DFT results

formula  system  theory  remark  ¹⁷O a_iso [MHz]  principal value of A(¹⁷O) with the smallest magnitude [MHz]  intermediate-magnitude principal component of the oxygen-17 hyperfine interaction [MHz]  principal ¹⁷O HFCC (largest in magnitude) [MHz]
a-InGaZnO4 at a low density of 4.75 g/cm³  O atom (neighbours Ga at 1.83 Å (which has 4 O), Zn at 1.96 Å (4 O), In at 2.11 Å (3 O); 1.76 Å from the defect) at an O vacancy (charge +1; the missing O was bonded to 1 In, 1 Ga and 2 Zn; nearest metals Zn at 2.1 Å, Ga at 2.2 Å, In at 2.4 Å, Zn at 2.9 Å and Zn at 2.9 Å)  LAK on r²SCAN geometries  not checked against measurements; a learned potential made the glass; this form is never the stable one in HSE06  -70.5  -59.8  -60.5  -91.1